Calculated properties

radium copper scandium oxide (Ra2CuScO4) (P4/mmm, #123) by r²SCAN shifted to the HSE06 gap => n∞ 2.06, high-frequency dielectric constant 4.23, refractive index at a wavelength of 589 nm 2.12, birefringence Δn at long wavelengths 0.036, optical anisotropy Δn (589 nm) 0.044, Abbe number (νd) 22
Rb5N2I4 (P2/m) by r²SCAN+rVV10 shifted to the HSE06 gap => n∞ 1.73, high-frequency dielectric constant 2.99, refractive index at a wavelength of 589 nm 1.78, birefringence Δn at long wavelengths 0.060, optical anisotropy Δn (589 nm) 0.083, energy at which direct absorption first reaches 1 per micrometre 2.79 eV